compound; symmetry; system; method; remark; result
alpha-quartz SiO2; -; complex formed by a hydrogen interstitial and the oxygen self-interstitial (H_i–O_i), charge -1, atom: Si with 5 O at 1.67 to 1.75 Å, 1.4 Å from the defect; r2SCAN; -; "Si Bader charge q (ground state) 3.25 e; Si Bader charge variation ΔQ with respect to the perfect lattice 0.02 e"
gaseous HfCp2F2; -; name: bis(cyclopentadienyl)difluorohafnium; B2GP-PLYP-D3(BJ)//ωB97X-D3(BJ); not checked against measurements; "IP_vert 8.61 eV; adiabatic IP 8.34 eV"
gaseous AlMe2(CH2tBu); -; -; PBE0-D3(BJ); -; "magnitude of the dipole moment 0.06 D; highest occupied molecular orbital (HOMO) energy -7.12 eV; calculated ΔE_HOMO-LUMO 6.69 eV; zero-point vibrational energy 575.8 kJ/mol; absolute entropy at 298 K (standard state) 465 J/(mol K); harmonic frequency of the strongest IR band 706 1/cm"
diamond cubic Si; Fd-3m; complex formed by a substitutional zinc atom and a single vacancy (ZnSi–VSi), charge -2, spin 1, about C3v symmetry, nucleus: Si with 3 Si at 2.33 to 2.36 Å and 1 Zn at 2.38 Å, 4.33 Å from the atom with the most spin, mean of 3 alike; DD-PBE0 on HSE06 geometries; the isotropic part lacks core polarization; "A_iso(²⁹Si) -11.2 MHz; b(²⁹Si) (A∥ = a + 2b) -2.29 MHz"
gas-phase reaction Se(NEt2)2 → Se(NEt2) + NEt2; -; -; PBE0-D3(BJ); not checked against measurements; "bond-breaking enthalpy at 298 K 159.8 kJ/mol; ΔS of reaction at T = 298 K and p = 1 bar 207 J/(mol K)"
SiH4* → SiH3* + H* on Si-terminated C54-TiSi2(111) with 10.3 Cl/nm² preadsorbed; -; supercell area of 1.36 nm²; r2SCAN+rVV10//rev-vdW-DF2; "the same calculation in rev-vdW-DF2 missed its lab check on clean surfaces' barriers; the layer has a lower arrangement that the search missed; the surface itself rearranges; counts from the reactant's rearranged layer; the top may be too high, as its layer is in a higher form than the reactant's; may include a further rebuilding of the surface"; apparent activation barrier, referenced to the gas-phase reactant 0.75 eV
gaseous SiF3I⁻; -; doublet, anion of: trifluoroiodosilane; ωB97X-D3(BJ); -; max. bond angle F-Si-I 157 deg
the gas-phase reaction GeCl2(PH3) → GeCl2 + PH3; -; -; r2SCAN-D4//PBE0-D3(BJ); not checked against measurements; bond-breaking enthalpy at 298 K 45.2 kJ/mol